Simulation summary

trigonal Pt2TlS3 in #164 by r²SCAN -> cell volume per atom 22.3 Å3/atom